CaPd2Bi3 in Pmc21
functional: r²SCAN+rVV10
resistivity times mean free path along worst axis: 41.1 ×10⁻¹⁶ Ω m²

orthorhombic Fe2TiB4 in Immm
functional: r²SCAN
resistivity times mean free path along worst axis: 15.1 ×10⁻¹⁶ Ω m²
spin polarisation of current: -3 %

tetragonal Zn3RhZr4 in P4/mmm
functional: r²SCAN
resistivity times mean free path along worst axis: 28.8 ×10⁻¹⁶ Ω m²

orthorhombic PtIr2V3 in Imma
functional: r²SCAN
resistivity times mean free path along worst axis: 16.4 ×10⁻¹⁶ Ω m²
spin polarisation of current: -4 %

monoclinic Mo2V5Ti2 in C2/m
functional: r²SCAN
resistivity times mean free path along worst axis: 21.8 ×10⁻¹⁶ Ω m²

orthorhombic FeMn3V4 in Pmmm
functional: r²SCAN
resistivity times mean free path along worst axis: 12.3 ×10⁻¹⁶ Ω m²
spin polarisation of current: 71 %

LaNi3Ga2 in P6/mmm
functional: r²SCAN
resistivity times mean free path along worst axis: 17.9 ×10⁻¹⁶ Ω m²

orthorhombic FePSe in Pmn21
functional: r²SCAN
resistivity times mean free path along worst axis: 124 ×10⁻¹⁶ Ω m²

orthorhombic Bi3Pt2Ba3 in Cmcm
functional: r²SCAN+rVV10
resistivity times mean free path along worst axis: 56.0 ×10⁻¹⁶ Ω m²

Y2Pd3Ag2 in C2/m
functional: r²SCAN
resistivity times mean free path along worst axis: 20.2 ×10⁻¹⁶ Ω m²

tetragonal Ga2ZnCa3 in P4/mmm
functional: r²SCAN
resistivity times mean free path along worst axis: 11.9 ×10⁻¹⁶ Ω m²

monoclinic AuPd8V2 in C2/m
functional: r²SCAN
resistivity times mean free path along worst axis: 23.0 ×10⁻¹⁶ Ω m²

rhombohedral PtIr2CoLa6 in R3
functional: r²SCAN
resistivity times mean free path along worst axis: 28.8 ×10⁻¹⁶ Ω m²

rhombohedral Cr7NiO12 in R3c
functional: r²SCAN+U
resistivity times mean free path along worst axis: 147 ×10⁻¹⁶ Ω m²
spin polarisation of current: 32 %

tetragonal Pt2Co in I41/amd
functional: r²SCAN
resistivity times mean free path along worst axis: 14.0 ×10⁻¹⁶ Ω m²
spin polarisation of current: 37 %

rhombohedral Ir9Sc2Sr in R-3m
functional: r²SCAN
resistivity times mean free path along worst axis: 14.2 ×10⁻¹⁶ Ω m²

hexagonal Sn2ZnHf6 in P-62m
functional: r²SCAN
resistivity times mean free path along worst axis: 46.7 ×10⁻¹⁶ Ω m²

monoclinic AgY5 in C2/m
functional: r²SCAN
resistivity times mean free path along worst axis: 38.8 ×10⁻¹⁶ Ω m²
spin polarisation of current: -1 %

tetragonal SnGaV4 in P4/mmm
functional: r²SCAN
resistivity times mean free path along worst axis: 131 ×10⁻¹⁶ Ω m²

tetragonal In6AuLa in P4/mmm
functional: r²SCAN
resistivity times mean free path along worst axis: 37.3 ×10⁻¹⁶ Ω m²

tetragonal Pt2CaGe2 in P4/nmm
functional: r²SCAN
resistivity times mean free path along worst axis: 94.5 ×10⁻¹⁶ Ω m²

hexagonal lithium monoboride in P63/mmc
functional: r²SCAN
resistivity times mean free path along worst axis: 61.1 ×10⁻¹⁶ Ω m²

tetragonal Ga4Pd3MgCa2 in P-4m2
functional: r²SCAN
resistivity times mean free path along worst axis: 25.7 ×10⁻¹⁶ Ω m²

monoclinic IrYLaGe2 in C2/m
functional: r²SCAN
resistivity times mean free path along worst axis: 40.1 ×10⁻¹⁶ Ω m²

tetragonal GaFeSrP in P4/nmm
functional: r²SCAN
resistivity times mean free path along worst axis: 163 ×10⁻¹⁶ Ω m²

tetragonal Ag3ScSr2Sb4 in P-4m2
functional: r²SCAN+rVV10
resistivity times mean free path along worst axis: 273 ×10⁻¹⁶ Ω m²

PtSc4Se2S in P2/m
functional: r²SCAN
resistivity times mean free path along worst axis: 25.2 ×10⁻¹⁶ Ω m²

hexagonal Zn2MgSr in P63/mmc
functional: r²SCAN
resistivity times mean free path along worst axis: 22.0 ×10⁻¹⁶ Ω m²

orthorhombic Sn4IrNiCa2 in Amm2
functional: r²SCAN
resistivity times mean free path along worst axis: 24.0 ×10⁻¹⁶ Ω m²

HfZrRh2 in Amm2
functional: r²SCAN
resistivity times mean free path along worst axis: 20.0 ×10⁻¹⁶ Ω m²

trigonal Cu3NiBa2Si2 in P3m1
functional: r²SCAN
resistivity times mean free path along worst axis: 43.6 ×10⁻¹⁶ Ω m²

Ag2Ga2Bi in I4/mmm
functional: r²SCAN
resistivity times mean free path along worst axis: 14.7 ×10⁻¹⁶ Ω m²